Computed values

| compound | system | functional | remark | initial-state Bader charge of N (no core hole) [e] | Bader charge of N with the core hole (hole charge included) [e] |
|---|---|---|---|---|---|
| Si3N4 (amorphous, 4.3 NH2 + 4.3 NH per nm²) | surface N atom (bonded to 3 Si, and to C of the adsorbate; 1.4 Å below the adsorbate-free surface's top heavy atom) beside intact adsorbed MeCHO, coverage 0.86 × 10¹⁴ cm⁻² | r2SCAN on r2SCAN+rVV10 geometries | one small patch, and a learned potential made the glass; the surface is metastable, as it has a lower form; at best metastable, as a reacted form is lower | -1.93 | -1.55 |